DFT results

dissociative (e,2e) reaction of gas-phase ICl2 leading to neutral ICl and the Cl⁺ ion
functional: B2GP-PLYP-D3(BJ)//ωB97X-D3(BJ)
remark: not checked against measurements
thermochemical threshold energy at 0 K: 13.74 eV

dissociation of adsorbed TiI2 into adsorbed TiI and adsorbed I on the Si-terminated (021) surface of C49-TiSi2 (indexed with a < c < b)
functional: r2SCAN+rVV10//rev-vdW-DF2
remark: the same calculation in rev-vdW-DF2 missed its lab check
activation barrier from the adsorbed reactant: 0.45 eV

amorphous In-Zn oxide (In:Zn = 5:1), Zn atom (bonded to 4 O; 2.25 Å from the defect) at interstitial H (charge +1; as a hydroxyl; nearest metals Zn at 2.2 Å, In at 2.5 Å, In at 2.5 Å, Zn at 2.7 Å and In at 2.8 Å)
functional: r²SCAN
remark: not checked against measurements; a learned potential made the glass; without the cell's charged background, about 0.2 eV higher per unit of positive charge; with the core hole its sign may differ
initial-state Zn 1s binding-energy shift (relative to its element's mean in the defect-free film): 0.20 eV
initial-state Zn 1s binding-energy shift (relative to the same atom without the defect): 0.23 eV

transition state of the gas-phase oxidative addition Pt(acac)2 + NH3 → PtH(acac)2(NH2), singlet path; acac: acetylacetonate
functional: ωB97X-D3(BJ)
magnitude of the imaginary frequency: 1233 cm-1
total Hirshfeld charge on the first reactant's atoms: 0.02 e

an isolated pair of neutral S and Se atoms, lowest electronic state found, relative to the separate atoms
functional: scalar-relativistic CCSD(T)
remark: not checked against measurements
interaction energy (0.9 Å apart): 145.7 eV
interaction energy (1 Å apart): 96.47 eV
interaction energy (1.1 Å apart): 62.70 eV
interaction energy (1.2 Å apart): 39.27 eV
interaction energy (1.3 Å apart): 23.31 eV
interaction energy (1.4 Å apart): 12.71 eV

interstitial O near the interface of amorphous Al2O3 on amorphous InGa3Zn2O8, 6.4 Å into the amorphous InGa3Zn2O8 from interface 2, bonded to 1 O at charge +2, bonded to 1 Ga + 2 In + 1 Zn at charge -2
functional: HSE
remark: one site in one model; the defect moves or rebonds away from this site; this method missed its lab check
transition level above valence band of amorphous InGa3Zn2O8 (+1/0): 1.14 eV
transition level below conduction band of amorphous InGa3Zn2O8 (+1/0): 1.72 eV
transition level above valence band of amorphous Al2O3 (+1/0): 0.73 eV
transition level below conduction band of amorphous Al2O3 (+1/0): 4.71 eV
transition level above valence band of amorphous InGa3Zn2O8 (0/-2): 1.63 eV
transition level below conduction band of amorphous InGa3Zn2O8 (0/-2): 1.23 eV

a free-standing (001) film of 6 cation layers cut from β (C2/m) Ga2O3, indexed on a 12.2 × 3.0 × 5.8 Å cell, 2×1 cell, with 2 × (O replaced by 2 F) on each face per 37 Å² cell
functional: PBEsol on r2SCAN+rVV10 geometries
remark: not checked against measurements
surface energy (mean of both faces, relative to the crystal and free HF and H2O at 0 K): -0.24 J/m²
energy relative to the bulk β (C2/m) phase and free HF and H2O at 0 K: -46.2 meV per cation
energy change from the bare film (per O replaced by 2 F, taking up HF and giving off H2O, negative if favorable): -1.925 eV
magnitude of the difference between its faces' vacuum levels: 0.00 eV

*SiH2Cl2 → *SiHCl2 + *H over Mo(321)
functional: harmonic transition-state theory on RPBE//rev-vdW-DF2
remark: it probably has a faster way to split; the saddle is mainly another motion than the bond's breaking; further bonds break past the saddle
log10 of the forward rate constant in s⁻¹ (200 °C): 11.3
log10 of the forward rate constant in s⁻¹ (300 °C): 11.5
log10 of the forward rate constant in s⁻¹ (400 °C): 11.7
log10 of the backward rate constant in s⁻¹ (300 °C, per site at unit coverages): -11.3
log10 of the reaction probability per collision from the gas (300 °C): -5.5

the reaction CH3CNCH3* → CH3NCCH2* + H* on Si-terminated MnP-type RhSi(011) (axes b < a < c)
functional: harmonic transition-state theory on optB88-vdW//rev-vdW-DF2
remark: the same calculation in rev-vdW-DF2 missed its lab check on barriers
log10 of the forward rate constant in s⁻¹ (200 °C): 0.7
log10 of the forward rate constant in s⁻¹ (300 °C): 2.8
log10 of the forward rate constant in s⁻¹ (400 °C): 4.2
log10 of the backward rate constant in s⁻¹ (300 °C, per site at unit coverages): 6.3

an O vacancy near the interface of HfO2/SiO2 on Si(001), 2.2 Å into the amorphous SiO2 from interface 1, the upper (001) face of Si against SiO2, at a site bonded to 2 Si
functional: r²SCAN
remark: one site in one model; shallow levels aren't counted
stable charge across the gap of Si: 0.00 e

amorphous TiO2 with 4.1 OH per nm², reaction [C5H5N]H* + Ru(EtCp)2 → [C5H5N]Ru(EtCp)* + EtCpH (Ru(EtCp)2 = bis(ethylcyclopentadienyl)ruthenium) at a full inhibitor layer of pyridine (bound by pyridine + H* → C5H6N*; 1.4 per nm²), 1.46 nm² cell, gas at 10 Pa
functional: transition-state theory on optB88-vdW//r2SCAN+rVV10
remark: not checked against measurements; one patch of a glass that a learned potential made; the reference layer relaxed to a lower form; with estimated vibrations
log10 of the net rate per site in s⁻¹, ignoring competing reactions (150 °C): -18.3
log10 of the net rate per site in s⁻¹, ignoring competing reactions (250 °C): -15.1
log10 of the net rate per site in s⁻¹, ignoring competing reactions (350 °C): -12.9

gas-phase abstraction reaction of Al(CH3)2Cl with OH to give Al(CH2)(CH3)Cl and H2O
functional: transition-state theory with Eckart tunneling on CCSD(T)//ωB97X-D3(BJ)
remark: this method's rates of abstraction were about tenfold off measurements; in ωB97M-V at 300 °C it's limited by collisions, so only an upper bound; overstated, as the saddle lies below the reactants; the pair may be trapped as a complex
log10 of the rate constant in cm³ molecule⁻¹ s⁻¹ (100 °C, high-pressure limit): -9.2
log10 of the rate constant in cm³ molecule⁻¹ s⁻¹ (200 °C, high-pressure limit): -9.2
log10 of the rate constant in cm³ molecule⁻¹ s⁻¹ (300 °C, high-pressure limit): -9.1
log10 of the rate constant in cm³ molecule⁻¹ s⁻¹ (400 °C, high-pressure limit): -9.1

gas-phase reaction B(NEt2)3 → B(NEt2)2 + NEt2
functional: r2SCAN-D4//PBE0-D3(BJ)
remark: not checked against measurements
bond dissociation enthalpy at 298 K: 409.5 kJ/mol

wurtzite gallium nitride (P6_3mc), N_Ga, charge -1, spin 1/2, about Cs symmetry, nucleus: Ga with 4 N at 1.91 to 1.98 Å, 3.0 Å from the atom with the most spin, mean of 2 alike
functional: r2SCAN on HSE06 geometries
quadrupole coupling eQVzz/h of ⁶⁹Ga: 14.9 MHz
net spin on the atom (in its Voronoi cell): 0.011 electrons

amorphous organosilicate dielectric (SiCOH) with a CH2 bridge fraction of 0.25 (model composition Si32C16O48H32), one N2 molecule
functional: PBE0-D3(BJ) on r2SCAN+rVV10 geometries
remark: not checked against measurements; the glass is a bond-switching model
solution energy at the lowest site (from the free gas, negative if bound, median over 5 cells): -0.28 eV

OsOF⁻ formation by electron attachment to gas-phase OsO2F with loss of a neutral oxygen atom
functional: ωB97M-V//ωB97X-D3(BJ)
remark: not checked against measurements
thermochemical threshold energy at 0 K: 3.17 eV

diamond cubic silicon, O_i–Al_Si center, charge 0, spin 1/2, about Cs symmetry, nucleus: Si with 4 Si at 2.31 to 2.36 Å, 2.31 Å from the atom with the most spin
functional: r2SCAN on HSE06 geometries
remark: this charge is never the stable one; probably depends on the cell's size; sensitive to the k-mesh
net spin on the atom (in its Voronoi cell): 0.030 electrons

a-InGaZnO (In:Ga:Zn = 4:1:1), O atom (bonded to 2 In, 1 Ga and 1 Zn; 3.50 Å from the defect) at interstitial H (charge -1; as a hydroxyl; nearest metals In at 2.3 Å, Zn at 2.4 Å, In at 2.6 Å, In at 2.7 Å and In at 3.4 Å)
functional: LAK on r2SCAN geometries
remark: such values missed their lab check; a learned potential made the glass; it may ionize in a larger cell; metals trap two of the electrons, and in HSE06 such forms are almost never as stable as charge +1; includes a lasting rearrangement of the glass
quadrupole coupling C_Q of ¹⁷O: -2.75 MHz

*CH3NH → *CH2NH + *H over Rh(111)
functional: optB88-vdW//rev-vdW-DF2
remark: not checked against measurements
reaction energy (each species adsorbed separately): -0.06 eV

(0001)-oriented graphite, one impact of a neutral 30 eV Ar atom, incident along the normal, on a line that passes 0.08 Å from C at the top and 1.36 Å from C at the top, slab at 0 K, at the moment of the greatest force on the projectile
functional: PBEsol on r2SCAN geometries
remark: not checked against measurements; one trajectory, not a mean
potential energy (relative to the slab at rest and the projectile far away): 14.45 eV

I atom loss from gas-phase MoI5⁻ to give MoI4⁻
functional: ωB97M-V//ωB97X-D3(BJ)
remark: not checked against measurements; unsure, as CCSD(T) disagrees
dissociation energy at 0 K: 1.52 eV

non-polar orthorhombic (Pbcn) HfO2 with N on 6.25% of the anion sites and compensating vacancies on 3.12% of the O sites, supercell of Hf32O58N4, σ_ij = 0 for all components
functional: r2SCAN+rVV10
effective coordination number of Hf: 5.7
mean bond length of Hf: 2.081 Å
effective coordination number of O: 2.9
mean bond length of O: 2.085 Å
effective coordination number of N: 3.1
mean bond length of N: 2.045 Å

a-InGaZnO4 (low density, 4.75 g/cc), In atom (bonded to 5 O at 2.05 to 2.15 Å), no defects, quench #6
functional: r2SCAN with semicore states
remark: such values missed their lab check, which had only other elements; a learned potential made the glass
quadrupole coupling C_Q of ¹¹⁵In: 170 MHz

gas-phase reaction VO(NMe2)3 → VO(NMe2)2 + NMe2
functional: a collision-limit estimate on ωB97M(2)//PBE0-D3(BJ)
remark: not checked against measurements
log10 of an upper bound on the high-pressure rate constant in s⁻¹ (200 °C): -13.9
log10 of an upper bound on the high-pressure rate constant in s⁻¹ (300 °C): -8.0
log10 of an upper bound on the high-pressure rate constant in s⁻¹ (400 °C): -3.8